First-principles data

At the DFT (PBEsol) level, Nb₂Ti₃HfN₆ in #156 shows a formation energy of -1.65 eV per atom.